Simulation summary

Mg(VO)2(PO4)2·4H2O (I4/m) by r2SCAN+U => electron density of states mass 9.6 m_e, effective density of conduction states at 300 K 7.4e+20 per cm³, distance to the next conduction band of its spin 0.00 eV, distance to the conduction bottom of the other spin 0.73 eV, hole mass 6.9 m_e, hole density of states mass 4.3 m_e
langasite-type NbGa₃Ba₃Si₂O₁₄ by r2SCAN => electron density of states mass 2.0 m_e, effective density of conduction states at 300 K 7.2e+19 per cm³, distance to the next conduction band 0.45 eV, hole mass 5.6 m_e, hole density of states mass 8.3 m_e, effective density of valence states at 300 K 6e+20 per cm³
Li5CuF8 (R-3m) by r2SCAN => electron density of states mass 5.7 m_e, effective density of conduction states at 300 K 3.4e+20 per cm³, distance to the next conduction band of its spin 0.08 eV, hole mass 6.3 m_e, hole density of states mass 8.8 m_e, effective density of valence states at 300 K 6.5e+20 per cm³
T′-CuNd₂O₄ by r2SCAN => electron density of states mass 2.4 m_e, effective density of conduction states at 300 K 9.4e+19 per cm³, distance to the next conduction band of its spin 4.52 eV, hole mass 0.52 m_e, hole density of states mass 2.6 m_e, effective density of valence states at 300 K 1.1e+20 per cm³
tetragonal Li₂B₄O₇ (I4₁cd) by r2SCAN => electron density of states mass 0.68 m_e, effective density of conduction states at 300 K 1.4e+19 per cm³, distance to the next conduction band 0.85 eV, hole mass 8.6 m_e, hole density of states mass 11 m_e, effective density of valence states at 300 K 9.6e+20 per cm³
tetragonal perovskite CoBiO₃ by r2SCAN+U => electron density of states mass 3.0 m_e, effective density of conduction states at 300 K 1.3e+20 per cm³, distance to the next conduction band of its spin 0.04 eV, hole mass 1.3 m_e, hole density of states mass 2.5 m_e, effective density of valence states at 300 K 9.9e+19 per cm³
Rb2KVF6 (C2/m) by r2SCAN+U => electron density of states mass 14 m_e, effective density of conduction states at 300 K 1.4e+21 per cm³, distance to the next conduction band of its spin 2.16 eV, distance to the conduction bottom of the other spin 1.24 eV, hole density of states mass 23 m_e, effective density of valence states at 300 K 2.8e+21 per cm³
orthorhombic InMgCl₃ (Pnma) by r2SCAN+rVV10 => electron density of states mass 1.5 m_e, effective density of conduction states at 300 K 4.7e+19 per cm³, distance to the next conduction band 0.00 eV, hole mass 1.3 m_e, hole density of states mass 3.3 m_e, effective density of valence states at 300 K 1.5e+20 per cm³
triclinic WTl₃I₂Br₆ (P1̄) by r2SCAN+U+rVV10 => electron density of states mass 1.2 m_e, effective density of conduction states at 300 K 3.1e+19 per cm³, distance to the next conduction band of its spin 0.70 eV, hole mass 3.4 m_e, hole density of states mass 4.2 m_e, effective density of valence states at 300 K 2.2e+20 per cm³
orthorhombic MgRb₂O₂ (Ibam) by r2SCAN => electron density of states mass 0.36 m_e, effective density of conduction states at 300 K 5.4e+18 per cm³, distance to the next conduction band 2.49 eV, hole mass 2.4 m_e, hole density of states mass 2.4 m_e, effective density of valence states at 300 K 9.6e+19 per cm³
tetragonal TlGdP₂O₈ (I4̄m2) by r2SCAN => electron density of states mass 0.54 m_e, effective density of conduction states at 300 K 9.9e+18 per cm³, distance to the next conduction band of its spin 2.98 eV, distance to the conduction bottom of the other spin 0.00 eV, hole mass 3.7 m_e, hole density of states mass 4.3 m_e
rhombohedral Tl₂H₂Te (R3̄m) by r2SCAN+rVV10 => electron density of states mass 0.25 m_e, effective density of conduction states at 300 K 3.2e+18 per cm³, distance to the next conduction band 1.09 eV, hole mass 0.39 m_e, hole density of states mass 0.39 m_e, effective density of valence states at 300 K 6e+18 per cm³
BiAgCs₂Cl₆ double perovskite (Fm3̄m) by r2SCAN+rVV10 => electron density of states mass 0.98 m_e, effective density of conduction states at 300 K 2.5e+19 per cm³, distance to the next conduction band 1.74 eV, hole mass 0.46 m_e, hole density of states mass 1.2 m_e, effective density of valence states at 300 K 3.2e+19 per cm³
PrC6N9 (Cmcm) by r2SCAN => electron density of states mass 2.0 m_e, effective density of conduction states at 300 K 7e+19 per cm³, distance to the next conduction band 0.45 eV, hole mass 9.8 m_e, hole density of states mass 11 m_e, effective density of valence states at 300 K 9.1e+20 per cm³
monoclinic LaCN₂F (P2₁/m) by r2SCAN => electron density of states mass 1.4 m_e, effective density of conduction states at 300 K 4.3e+19 per cm³, distance to the next conduction band 0.51 eV, hole mass 1.1 m_e, hole density of states mass 1.3 m_e, effective density of valence states at 300 K 3.9e+19 per cm³
triclinic Ti₃Fe₉O₁₆ (P1̄) by r2SCAN+U => electron density of states mass 8.2 m_e, effective density of conduction states at 300 K 5.9e+20 per cm³, distance to the next conduction band of its spin 0.09 eV, distance to the conduction bottom of the other spin 0.54 eV, hole mass 18 m_e, hole density of states mass 8.6 m_e